Computed values

compound	case	theory	remark	result
(100) TiO<sub>2</sub>/HfO<sub>2</sub> SL (anatase)	1 and 1 cation planes in turn, stress-free, space group P21/m, the ideal anatase cell's axes	LDA	the same calculation in PBEsol on the r2SCAN+rVV10 structure missed its lab check	optical permittivity along a 5.27; optical permittivity along b 5.33; optical permittivity along c 4.94
InGaZnO<sub>4</sub> in the amorphous phase	Ga atom (bonded to 4 O; to 5 O without the defect; 2.27 Å from the defect) at an O vacancy holding one H (charge +1; as H on metal; the missing O was bonded to 3 In and 1 Ga; nearest metals In at 2.2 Å, Ga at 2.3 Å, In at 2.3 Å, In at 2.7 Å and Ga at 3.6 Å)	LAK on r2SCAN geometries	such values missed their lab check; a learned potential made the glass	quadrupole coupling C_Q of ⁷¹Ga 3.6 MHz